First-principles data

With rev-vdW-DF2//r2SCAN+rVV10, we obtain for the reaction Pb(acac)* + F* + Hacac(g) → Pb(acac)2* + HF(g) at a top Pb atom (originally bonded to 7 F) on β-PbF2 (111) facet (1.35 nm² surface cell) (remark: not checked against measurements; a state may be metastable; may include a rearrangement of the surface) a reaction energy of the ligand's uptake of 0.04 eV.
Calculations on the reaction Hf(SCH3)3* + F* + CH3SH(g) → Hf(SCH3)4* + HF(g) at a top Hf atom (originally bonded to 6 F; already out on the surface, 6.3 Å from its lattice site) on fluorinated monoclinic HfO2(-111) surface at a F coverage of 18.3 nm⁻² (surface: rebuilt, cell area: 1.31 nm²) with ωB97M-V//r2SCAN+rVV10 (remark: not checked against measurements; includes a rearrangement of the surface; the surface has many rebuilt forms, and lower ones may exist; the surface is metastable, as it has a lower form) yield a reaction energy of the ligand's uptake of 0.80 eV.
Calculations on the reaction La* + NMe3(g) → La(NMe3)* at a top La atom (originally bonded to 8 Cl) on LaCl3(10-10) (1.96 nm² cell) with HSE06-D3(BJ)//r2SCAN+rVV10 (remark: not checked against measurements) yield a reaction energy of the ligand's uptake of -1.02 eV.
With HSE06-D3(BJ)//r2SCAN+rVV10, we obtain for the reaction Ca* + F* + H(Me2amd)(g) → Ca(Me2amd)* + HF(g) (Me2amd = N,N'-dimethylacetamidinate) at a top Ca atom (originally bonded to 7 F) on CaF2 (111) (1.52 nm² surface cell) (remark: not checked against measurements) a reaction energy of the ligand's uptake of 1.16 eV.
With HSE06-D3(BJ)//r2SCAN+rVV10, we obtain for the reaction Al* + F* + CH3COOH(g) → Al(CH3COO)* + HF(g) at a top Al atom (originally bonded to 5 F) on alpha-AlF3 (01-12), 5-fold coordinated site (1.92 nm² surface cell) (remark: not checked against measurements) a reaction energy of the ligand's uptake of -1.21 eV.
Calculations on the reaction CdCl* + F* + HCl(g) → CdCl2* + HF(g) at a top Cd atom (originally bonded to 7 F) on CdF2 (111) (1.50 nm² surface cell) with ωB97M-V//r2SCAN+rVV10 (remark: not checked against measurements) yield a reaction energy of the ligand's uptake of -0.72 eV.
Calculations on the reaction FeCl2* + F* + SiCl4(g) → FeCl3* + SiFCl3(g) at a top Fe atom (originally bonded to 5 F) on FeF3(01-12) slab at its fivefold-coordinated site (1.33 nm² surface cell) with r2SCAN+rVV10 (remark: not checked against measurements; a state may be metastable) yield a reaction energy of the ligand's uptake of 0.57 eV.
With RPBE//r2SCAN+rVV10, we obtain for the reaction Al(Me2amd)* + F* + H(Me2amd)(g) → Al(Me2amd)2* + HF(g) (Me2amd = N,N'-dimethylacetamidinate) at a top Al atom (originally bonded to 3 F and 3 O) on F-terminated α-Al2O3(0001) (10.2 F/nm²) (surface: rebuilt, cell area: 1.37 nm²) (remark: not checked against measurements; the surface has many rebuilt forms, and lower ones may exist) a reaction energy of the ligand's uptake of 1.24 eV.
Calculations on the reaction Ga(NMe2)* + F* + Ga(NMe2)3(g) → Ga(NMe2)2* + GaF(NMe2)2(g) at the added Ga atom (originally bonded to 6 F) on GaF3(01-12) with one added GaF3 unit (2.01 nm² cell) with r2SCAN+rVV10 (remark: not checked against measurements; a state may be metastable) yield a reaction energy of the ligand's uptake of -1.00 eV.
With RPBE//r2SCAN+rVV10, we obtain for the reaction Cu* + N2H4(g) → Cu(N2H4)* at a top Cu atom (originally bonded to 3 Cl) on CuCl (110) (1.60 nm² surface cell) (remark: not checked against measurements; the whole slab distorted, so it may not be the real surface) a reaction energy of the ligand's uptake of -0.46 eV.
Calculations on the reaction Sc(CF3COO)* + CF3COOH(g) → Sc(CF3COO)2* + H* (on O) at a top Sc atom (originally bonded to 5 O) on bare bixbyite-type Sc2O3(111) (1.67 nm² surface cell) with RPBE//r2SCAN+rVV10 (remark: not checked against measurements; a state may be metastable) yield a reaction energy of the ligand's uptake of -0.10 eV.
With ωB97M-V//r2SCAN+rVV10, we obtain for the reaction Hf(NMe2)2* + F* + Ga(NMe2)3(g) → Hf(NMe2)3* + GaF(NMe2)2(g) at a top Hf atom (originally bonded to 6 F) on HfF4 (-111) (1.78 nm² surface cell) (remark: not checked against measurements; a state may be metastable) a reaction energy of the ligand's uptake of 0.38 eV.